Relaxed structures from a DFT study of Mo((CH3)3CN)2Cl2 adsorbed on Mo(110) precovered with 11.4 O per nm²

They can include metastable forms and reference structures, such as a clean host or a free molecule. Learned potentials proposed many of the starting structures, and made any amorphous part.

A slab (C8Cl2H18Mo101N2O20), relaxed in rev-vdW-DF2 with the first 50 atoms held:
151
Lattice="13.6343 0 0 -4.5448 12.8545 0 0 0 27.5" pbc="T T F"
Mo 0 0 6
Mo 2.727 0 6
Mo 5.454 0 6
Mo 8.181 0 6
Mo 10.907 0 6
Mo -0.909 2.571 6
Mo 1.818 2.571 6
Mo 4.545 2.571 6
Mo 7.272 2.571 6
Mo 9.998 2.571 6
Mo -1.818 5.142 6
Mo 0.909 5.142 6
Mo 3.636 5.142 6
Mo 6.363 5.142 6
Mo 9.089 5.142 6
Mo -2.727 7.713 6
Mo 0 7.713 6
Mo 2.727 7.713 6
Mo 5.454 7.713 6
Mo 8.181 7.713 6
Mo -3.636 10.284 6
Mo -0.909 10.284 6
Mo 1.818 10.284 6
Mo 4.545 10.284 6
Mo 7.272 10.284 6
Mo 0.909 1.286 8.226
Mo 3.636 1.286 8.226
Mo 6.363 1.286 8.226
Mo 9.089 1.286 8.226
Mo 11.816 1.286 8.226
Mo 0 3.856 8.226
Mo 2.727 3.856 8.226
Mo 5.454 3.856 8.226
Mo 8.181 3.856 8.226
Mo 10.907 3.856 8.226
Mo -0.909 6.427 8.226
Mo 1.818 6.427 8.226
Mo 4.545 6.427 8.226
Mo 7.272 6.427 8.226
Mo 9.999 6.427 8.226
Mo -1.818 8.998 8.226
Mo 0.909 8.998 8.226
Mo 3.636 8.998 8.226
Mo 6.363 8.998 8.226
Mo 9.089 8.998 8.226
Mo -2.727 11.569 8.226
Mo 0 11.569 8.226
Mo 2.727 11.569 8.226
Mo 5.454 11.569 8.226
Mo 8.181 11.569 8.226
Mo 2.723 0.046 10.43
Mo 1.818 2.613 10.444
Mo -1.795 5.133 10.437
Mo -0.007 7.754 10.43
Mo -3.591 10.257 10.449
Mo -0.915 10.33 10.431
Mo -4.487 12.813 10.436
Mo 5.451 0.001 10.483
Mo 7.284 2.527 10.462
Mo 10.036 2.484 10.453
Mo -0.859 2.551 10.485
Mo 4.549 2.584 10.47
Mo 6.375 5.105 10.463
Mo 9.12 5.061 10.455
Mo 0.894 5.17 10.472
Mo 3.634 5.158 10.462
Mo 8.222 7.628 10.47
Mo -2.686 7.697 10.456
Mo 2.72 7.713 10.484
Mo 5.474 7.676 10.47
Mo 4.567 10.243 10.474
Mo 7.315 10.204 10.464
Mo 1.816 10.283 10.481
Mo 3.656 12.81 10.466
Mo 6.427 12.775 10.476
Mo 12.014 0.961 12.639
Mo 3.694 1.422 12.649
Mo 9.207 1.085 12.714
Mo 6.474 1.262 12.726
Mo 1.026 1.519 12.704
Mo 10.958 3.445 12.675
Mo 8.27 3.657 12.717
Mo 5.537 3.834 12.723
Mo 2.758 4.02 12.695
Mo -0.079 4.074 12.686
Mo 10.103 5.999 12.685
Mo 7.388 6.232 12.72
Mo 4.629 6.399 12.717
Mo 1.81 6.602 12.674
Mo -0.915 6.668 12.659
Mo 9.227 8.569 12.697
Mo 6.489 8.81 12.729
Mo 3.741 8.985 12.724
Mo -1.803 9.245 12.657
Mo 0.894 9.169 12.67
Mo 8.336 11.134 12.665
Mo 5.6 11.4 12.735
Mo 2.842 11.55 12.719
Mo 0.004 11.721 12.666
Mo -2.715 11.829 12.666
O -1.685 4.99 13.648
O -2.586 7.61 13.646
O -3.511 10.207 13.649
O -4.49 12.837 13.635
O 1.24 3.15 13.844
O 10.613 0.192 13.873
O 7.762 0.311 13.937
O 4.956 0.449 13.865
O 9.616 2.704 13.922
O 6.83 2.881 13.936
O 4.042 3.002 13.874
O 8.707 5.269 13.924
O 5.92 5.453 13.917
O 3.098 5.655 13.884
O 7.819 7.844 13.926
O 5.026 8.026 13.923
O 2.201 8.204 13.856
O 6.928 10.43 13.918
O 4.14 10.61 13.923
O 1.311 10.76 13.858
H 6.261 0.557 16.12
H 7.034 6.575 16.105
H 4.445 6.04 16.182
H 8.802 1.197 16.265
H 5.875 2.268 16.437
H 7.296 4.845 16.444
H 8.313 2.88 16.591
H 4.828 4.345 16.585
C 6.077 1.297 16.912
C 7.145 5.83 16.906
C 4.655 5.345 17.008
C 8.533 1.91 17.059
H 5.191 0.99 17.486
H 8.033 6.084 17.503
H 5.47 7.943 17.508
H 3.3 12.146 17.617
H 9.391 2.029 17.736
H 3.776 5.303 17.666
C 7.309 1.383 17.826
C 5.887 5.833 17.789
C 5.636 7.248 18.345
C 3.074 12.853 18.43
N 7.017 2.274 18.922
N 6.103 4.958 18.915
H 6.502 7.592 18.927
H 4.751 7.256 18.995
H 2.211 12.478 18.997
H 8.485 0.055 19.103
Mo 6.528 3.607 19.929
Cl 4.621 2.954 21.02
Cl 8.355 4.242 21.157

A slab (Mo100O20), relaxed in rev-vdW-DF2 with the first 50 atoms held:
120
Lattice="13.6343 0 0 -4.5448 12.8545 0 0 0 27.5" pbc="T T F"
Mo 0 0 6
Mo 2.727 0 6
Mo 5.454 0 6
Mo 8.181 0 6
Mo 10.907 0 6
Mo -0.909 2.571 6
Mo 1.818 2.571 6
Mo 4.545 2.571 6
Mo 7.272 2.571 6
Mo 9.998 2.571 6
Mo -1.818 5.142 6
Mo 0.909 5.142 6
Mo 3.636 5.142 6
Mo 6.363 5.142 6
Mo 9.089 5.142 6
Mo -2.727 7.713 6
Mo 0 7.713 6
Mo 2.727 7.713 6
Mo 5.454 7.713 6
Mo 8.181 7.713 6
Mo -3.636 10.284 6
Mo -0.909 10.284 6
Mo 1.818 10.284 6
Mo 4.545 10.284 6
Mo 7.272 10.284 6
Mo 0.909 1.286 8.226
Mo 3.636 1.286 8.226
Mo 6.363 1.286 8.226
Mo 9.089 1.286 8.226
Mo 11.816 1.286 8.226
Mo 0 3.856 8.226
Mo 2.727 3.856 8.226
Mo 5.454 3.856 8.226
Mo 8.181 3.856 8.226
Mo 10.907 3.856 8.226
Mo -0.909 6.427 8.226
Mo 1.818 6.427 8.226
Mo 4.545 6.427 8.226
Mo 7.272 6.427 8.226
Mo 9.999 6.427 8.226
Mo -1.818 8.998 8.226
Mo 0.909 8.998 8.226
Mo 3.636 8.998 8.226
Mo 6.363 8.998 8.226
Mo 9.089 8.998 8.226
Mo -2.727 11.569 8.226
Mo 0 11.569 8.226
Mo 2.727 11.569 8.226
Mo 5.454 11.569 8.226
Mo 8.181 11.569 8.226
Mo 10.002 2.563 10.442
Mo 4.568 10.282 10.433
Mo 7.294 10.267 10.423
Mo 6.378 12.83 10.413
Mo 3.656 12.851 10.445
Mo -0.902 2.55 10.472
Mo 1.845 2.546 10.472
Mo 4.592 2.531 10.475
Mo 7.31 2.55 10.453
Mo -1.804 5.136 10.463
Mo 0.938 5.12 10.468
Mo 3.689 5.106 10.48
Mo 6.412 5.117 10.481
Mo 9.103 5.148 10.452
Mo -2.721 7.719 10.466
Mo 0.012 7.702 10.464
Mo 2.754 7.694 10.464
Mo 5.487 7.706 10.475
Mo 8.196 7.716 10.463
Mo -3.631 10.278 10.47
Mo -0.903 10.27 10.465
Mo 1.835 10.273 10.452
Mo -1.804 12.83 10.47
Mo 0.934 12.83 10.469
Mo 9.093 12.835 10.477
Mo 5.47 11.543 12.537
Mo 9.175 1.213 12.572
Mo 11.013 3.91 12.634
Mo 3.656 8.87 12.637
Mo 2.801 11.393 12.643
Mo 6.465 1.093 12.725
Mo 3.75 1.184 12.712
Mo 1.01 1.271 12.707
Mo 11.824 1.354 12.668
Mo 5.607 3.731 12.726
Mo 0.129 3.84 12.71
Mo 2.87 3.754 12.724
Mo 8.393 3.848 12.75
Mo 1.911 6.317 12.713
Mo 4.644 6.296 12.719
Mo -0.811 6.406 12.719
Mo 7.367 6.374 12.7
Mo 10.089 6.462 12.7
Mo 0.955 8.885 12.709
Mo -1.772 8.955 12.72
Mo 6.339 8.986 12.667
Mo 9.069 9.033 12.735
Mo 0.069 11.446 12.71
Mo -2.662 11.536 12.713
Mo 8.159 11.627 12.671
O 13.128 0.399 13.829
O 7.785 2.217 13.784
O 4.976 7.996 13.837
O 5.115 0.226 13.887
O 2.309 0.329 13.892
O 4.231 2.818 13.887
O 1.431 2.909 13.899
O 12.264 2.956 13.851
O 5.982 5.347 13.879
O 3.238 5.389 13.898
O 8.702 5.434 13.891
O 0.497 5.462 13.911
O 11.389 5.489 13.872
O -0.452 8.023 13.918
O 2.302 7.97 13.871
O 7.645 8.075 13.859
O 10.422 8.09 13.899
O 1.475 10.541 13.871
O -1.358 10.599 13.904
O 9.459 10.696 13.86
